Computed values

An N atom (in N2; bonded to N) of reacted N2O (split into N2 (on Ti) and O (on Ti)) on clean TiN(100) (coverage 0.86 per nm²) was studied in RPBE ΔSCF on r2SCAN+rVV10 geometries (remark: its lab check passed, but had no case like this; other products may be lower), where its core-level N 1s binding energy (from the Fermi level, calibrated to one measured line) equals 399.60 eV and its core-level N 1s binding-energy shift (relative to the substrate's own line) equals 2.38 eV.

An N atom (in C2H6N; bonded to 2 C, and to Al of the surface) of the adsorbed product of the step SiMe3(NMe2) → SiMe3* + NMe2* on clean AlN(10-10) (coverage 1.08 per nm²) was studied in HSE06 ΔSCF on r2SCAN+rVV10 geometries (remark: its lab check passed, but had no case like this; the product may have lower forms), where its core-level N 1s binding energy (from the vacuum level of the adsorbate-free surface, calibrated to one measured line) equals 402.16 eV and its core-level N 1s binding-energy shift (relative to the substrate's own line) equals 1.04 eV.